Computed values

With r2SCAN meta-GGA, we obtain for GaSb (F-43m) with Mg on 1.56% of the Ga sites (2.7×10²⁰ cm⁻³) (periodic array of neutral dopants, at the undoped r2SCAN+rVV10 lattice, no spin-orbit coupling) (remark: the same calculation in HSE06 missed its lab check) a calculated Δ(EC − EV) on doping for the host-like band edges of 0.003 eV. With HSE06 on r2SCAN geometries, we obtain for BAs (F-43m) at a substitutional Te doping level of 5.7×10²⁰ cm⁻³ (As-site dopant fraction x = 1.56%) (periodic neutral impurities, r2SCAN lattice of the undoped host, spin-orbit coupling neglected) (remark: this method missed its lab check) a calculated Δ(EC − EV) on doping for the host-like band edges of -0.045 eV. With r2SCAN meta-GGA, we obtain for InSb (F-43m) at a substitutional Bi doping level of 9.0×10²⁰ cm⁻³ (Sb-site dopant fraction x = 6.25%) (ordered doping with neutral centers, lattice parameters constrained to undoped r2SCAN+rVV10 values, excluding spin-orbit coupling) (remark: the same calculation in HSE06 missed its lab check) a calculated Δ(EC − EV) on doping for the host-like band edges of -0.079 eV. With LAK on r2SCAN geometries, we obtain for AlAs (F-43m) at a substitutional Si doping level of 6.8×10²⁰ cm⁻³ (Al-site dopant fraction x = 3.12%) (periodic neutral impurities, r2SCAN lattice of the undoped host, spin-orbit coupling neglected) (remark: the same calculation in HSE06 missed its lab check) a calculated Δ(EC − EV) on doping for the host-like band edges of -0.028 eV. With r2SCAN meta-GGA, we obtain for GaSb (F-43m) at a substitutional Mg doping level of 5.5×10²⁰ cm⁻³ (Ga-site dopant fraction x = 3.12%) (ordered doping with neutral centers, lattice parameters constrained to undoped r2SCAN+rVV10 values, excluding spin-orbit coupling) (remark: the same calculation in HSE06 missed its lab check) a calculated Δ(EC − EV) on doping for the host-like band edges of 0.024 eV. With LAK on r2SCAN+rVV10 geometries, we obtain for 2H-WSe2 (P63/mmc) with Te on 1% of the Se sites (3.2×10²⁰ cm⁻³) (bulk layered crystal, periodic array of neutral dopants, at the undoped r2SCAN+rVV10 lattice, no spin-orbit coupling) (remark: the same calculation in HSE06 missed its lab check) a calculated Δ(EC − EV) on doping for the host-like band edges of -0.007 eV. Calculations on ZnTe (F-43m) with Al on 3.12% of the Zn sites (5.6×10²⁰ cm⁻³) (periodic array of neutral dopants, at the undoped r2SCAN+rVV10 lattice, no spin-orbit coupling) with HSE06 on r2SCAN geometries (remark: this method missed its lab check) yield a calculated Δ(EC − EV) on doping for the host-like band edges of -0.046 eV. With TASK on r2SCAN geometries, we obtain for Si-substituted GaAlAs2 (P-4m2, 6.25% of Ga atoms replaced, dopant density 6.8×10²⁰ cm⁻³) (ordered alloy supercell, periodic charge-neutral doping, pristine r2SCAN lattice constants, SOC not included) (remark: the same calculation in HSE06 missed its lab check) a calculated Δ(EC − EV) on doping for the host-like band edges of -0.070 eV. With HSE06 on r2SCAN geometries, we obtain for rutile GeO2 (P42/mnm) doped with Ce on 6.25% of the Ge sites (2.2×10²¹ cm⁻³) (periodic array of neutral dopants, at the undoped r2SCAN lattice, site symmetry mmm, no spin-orbit coupling) (remark: this method missed its lab check; another form is close in energy, and other methods may prefer it) a calculated Δ(EC − EV) on doping for the host-like band edges of 0.352 eV. Calculations on GaP (F-43m) at a substitutional Sc doping level of 7.7×10²⁰ cm⁻³ (Ga-site dopant fraction x = 3.12%) (periodic neutral impurities, r2SCAN lattice of the undoped host, spin-orbit coupling neglected) with TASK on r2SCAN geometries (remark: the same calculation in HSE06 missed its lab check) yield a calculated Δ(EC − EV) on doping for the host-like band edges of -0.110 eV. With LAK on r2SCAN geometries, we obtain for anatase TiO2 (I41/amd) with a 0.781% H fraction on the O sublattice (4.6×10²⁰ cm⁻³) (periodic neutral impurities, r2SCAN lattice of the undoped host, spin-orbit coupling neglected) (remark: the same calculation in HSE06 missed its lab check) a calculated Δ(EC − EV) on doping for the host-like band edges of 0.044 eV. With TASK on r2SCAN+rVV10 geometries, we obtain for 2H-MoSe2 (P63/mmc) with Ru on 4.17% of the Mo sites (6.7×10²⁰ cm⁻³) (bulk layered crystal, periodic array of neutral dopants, at the undoped r2SCAN+rVV10 lattice, site symmetry mm2, no spin-orbit coupling) (remark: not checked against measurements; another form is close in energy, and other methods may prefer it; other states lie between the host-like edges) a calculated Δ(EC − EV) on doping for the host-like band edges of 0.056 eV. With TASK on r2SCAN geometries, we obtain for Si3Ge (P-4m2) with Be on 2.08% of the Si sites (7.5×10²⁰ cm⁻³) (ordered alloy, periodic array of neutral dopants, site beside 2 Si and 2 Ge, at the undoped r2SCAN lattice, site symmetry mm2, no spin-orbit coupling) (remark: the same calculation in HSE06 missed its lab check; another form is close in energy, and other methods may prefer it) a calculated Δ(EC − EV) on doping for the host-like band edges of -0.096 eV. With r2SCAN meta-GGA, we obtain for Se-doped 3C-SiC (F-43m, 7.6×10²⁰ cm⁻³, 1.56% of C sites substituted) (periodic neutral impurities, r2SCAN lattice of the undoped host, spin-orbit coupling neglected) (remark: the same calculation in HSE06 missed its lab check) a calculated Δ(EC − EV) on doping for the host-like band edges of -0.080 eV. With TASK on r2SCAN geometries, we obtain for Tl-substituted Si3Ge (P-4m2, 2.08% of Si atoms replaced, dopant density 7.5×10²⁰ cm⁻³) (chemically ordered alloy, supercell of neutral dopants, mm2 dopant site with 2 Si and 2 Ge nearest neighbors, lattice constants from undoped r2SCAN, SOC not included) (remark: the same calculation in HSE06 missed its lab check; another form is close in energy, and other methods may prefer it) a calculated Δ(EC − EV) on doping for the host-like band edges of -0.150 eV. With r2SCAN meta-GGA, we obtain for GaAs (F-43m) with Ti on 3.12% of the Ga sites (6.9×10²⁰ cm⁻³) (periodic array of neutral dopants, at the undoped r2SCAN lattice, site symmetry -42m, no spin-orbit coupling) (remark: not checked against measurements; another form is close in energy, and other methods may prefer it; other states lie between the host-like edges) a calculated Δ(EC − EV) on doping for the host-like band edges of 0.159 eV. Calculations on 2H-stacked WS2 (P63/mmc) in which selenium substitutes for 2.08% of the sulfur atoms (impurity density 7.7×10²⁰ cm⁻³) (neutral dopants periodically arranged in the layered bulk, cell fixed to the undoped r2SCAN+rVV10 one, spin-orbit interaction omitted) with HSE06 on r2SCAN+rVV10 geometries (remark: this method missed its lab check) yield a calculated Δ(EC − EV) on doping for the host-like band edges of -0.011 eV. Calculations on InAlP2 (P-4m2) with S on 3.12% of the P sites (6.8×10²⁰ cm⁻³) (ordered alloy, periodic array of neutral dopants, at the undoped r2SCAN lattice, no spin-orbit coupling) with HSE06 on r2SCAN geometries (remark: this method missed its lab check) yield a calculated Δ(EC − EV) on doping for the host-like band edges of -0.013 eV. Calculations on H-substituted cubic SrTiO3 (Pm-3m) ([H] = 2.1×10²¹ cm⁻³, 4.17% of O sites) (periodic neutral impurities, r2SCAN lattice of the undoped host, spin-orbit coupling neglected) with HSE06 on r2SCAN geometries (remark: this method missed its lab check) yield a calculated Δ(EC − EV) on doping for the host-like band edges of 0.221 eV. With TASK on r2SCAN geometries, we obtain for InGaZnO4 (R3m) with Sb on 4% of the Zn sites (4.9×10²⁰ cm⁻³) (crystal with Ga and Zn in separate layers, periodic array of neutral dopants, at the undoped r2SCAN lattice, site symmetry m, no spin-orbit coupling) (remark: the same calculation in HSE06 missed its lab check) a calculated Δ(EC − EV) on doping for the host-like band edges of 0.171 eV. Calculations on AlP (F-43m) at a substitutional Be doping level of 7.6×10²⁰ cm⁻³ (Al-site dopant fraction x = 3.12%) (periodic neutral impurities, r2SCAN lattice of the undoped host, spin-orbit coupling neglected) with TASK on r2SCAN geometries (remark: the same calculation in HSE06 missed its lab check) yield a calculated Δ(EC − EV) on doping for the host-like band edges of -0.023 eV. Calculations on InSb (F-43m) at a substitutional N doping level of 4.5×10²⁰ cm⁻³ (Sb-site dopant fraction x = 3.12%) (ordered doping with neutral centers, lattice parameters constrained to undoped r2SCAN+rVV10 values, excluding spin-orbit coupling) with TASK on r2SCAN geometries (remark: the same calculation in HSE06 missed its lab check; the doped cell's gap is inverted; the doped cell is a semimetal) yield a calculated Δ(EC − EV) on doping for the host-like band edges of -0.540 eV. Calculations on ZnTe (F-43m) at a substitutional I doping level of 5.6×10²⁰ cm⁻³ (Te-site dopant fraction x = 3.12%) (ordered doping with neutral centers, lattice parameters constrained to undoped r2SCAN+rVV10 values, excluding spin-orbit coupling) with LAK on r2SCAN geometries (remark: the same calculation in HSE06 missed its lab check) yield a calculated Δ(EC − EV) on doping for the host-like band edges of -0.014 eV. Calculations on 2H-stacked MoSe2 (P63/mmc) in which antimony substitutes for 1% of the selenium atoms (impurity density 3.2×10²⁰ cm⁻³) (neutral dopants periodically arranged in the layered bulk, cell fixed to the undoped r2SCAN+rVV10 one, spin-orbit interaction omitted) with TASK on r2SCAN+rVV10 geometries (remark: the same calculation in HSE06 missed its lab check) yield a calculated Δ(EC − EV) on doping for the host-like band edges of -0.032 eV. Calculations on Ge-substituted InAlP2 (P-4m2, 3.12% of In atoms replaced, dopant density 3.4×10²⁰ cm⁻³) (ordered alloy supercell, periodic charge-neutral doping, pristine r2SCAN lattice constants, SOC not included) with TASK on r2SCAN geometries (remark: not checked against measurements; other states lie between the host-like edges; the band edge that is followed isn't the host's outermost in this method) yield a calculated Δ(EC − EV) on doping for the host-like band edges of -0.028 eV. Calculations on Zn-substituted GaAlAs2 (P-4m2, 3.12% of Al atoms replaced, dopant density 3.4×10²⁰ cm⁻³) (ordered alloy supercell, periodic charge-neutral doping, pristine r2SCAN lattice constants, SOC not included) with LAK on r2SCAN geometries (remark: the same calculation in HSE06 missed its lab check) yield a calculated Δ(EC − EV) on doping for the host-like band edges of -0.051 eV. Calculations on CdSe:Ga (wurtzite, P6₃mc) with Ga replacing 2.78% of the Cd atoms (4.9×10²⁰ cm⁻³) (ordered doping with neutral centers, lattice parameters constrained to undoped r2SCAN+rVV10 values, excluding spin-orbit coupling) with LAK on r2SCAN geometries (remark: the same calculation in HSE06 missed its lab check) yield a calculated Δ(EC − EV) on doping for the host-like band edges of -0.083 eV. With TASK on r2SCAN geometries, we obtain for O-site-doped In2O3 (Ia-3) with [Br]/([Br] + [O]) = 2.08% (9.5×10²⁰ cm⁻³) (periodic neutral impurities, r2SCAN lattice of the undoped host, spin-orbit coupling neglected) (remark: the same calculation in HSE06 missed its lab check) a calculated Δ(EC − EV) on doping for the host-like band edges of -0.033 eV. Calculations on Si3Ge (P-4m2) with Tl on 6.25% of the Ge sites (7.5×10²⁰ cm⁻³) (ordered alloy, periodic array of neutral dopants, at the undoped r2SCAN lattice, no spin-orbit coupling) with HSE06 on r2SCAN geometries (remark: this method missed its lab check) yield a calculated Δ(EC − EV) on doping for the host-like band edges of -0.201 eV. Calculations on the 3C polytype of SiC (F-43m) with selenium substituting for 3.12% of the carbon at a dopant density of 1.5×10²¹ cm⁻³ (periodic neutral impurities, r2SCAN lattice of the undoped host, spin-orbit coupling neglected) with LAK on r2SCAN geometries (remark: the same calculation in HSE06 missed its lab check) yield a calculated Δ(EC − EV) on doping for the host-like band edges of -0.191 eV. With HSE06 on r2SCAN geometries, we obtain for BAs (F-43m) at a substitutional Mg doping level of 5.7×10²⁰ cm⁻³ (B-site dopant fraction x = 1.56%) (periodic neutral impurities, r2SCAN lattice of the undoped host, spin-orbit coupling neglected) (remark: this method missed its lab check) a calculated Δ(EC − EV) on doping for the host-like band edges of -0.183 eV. With LAK on r2SCAN geometries, we obtain for the Fd-3m germanium host with beryllium impurities at 3.12% occupancy of the Ge site (1.4×10²¹ cm⁻³) (periodic neutral impurities, r2SCAN lattice of the undoped host, spin-orbit coupling neglected, conduction band minimum taken at the L point) (remark: the same calculation in HSE06 missed its lab check) a calculated Δ(EC − EV) on doping for the host-like band edges of -0.074 eV.